Calculations on trigonal SeAsPO₆F₂ (P3, trigonal) with BEEF-vdW yield an energy of mixing from SeP2O6F2 and SeAs2O6F2 in the P-3 structure of 2.374 meV/atom.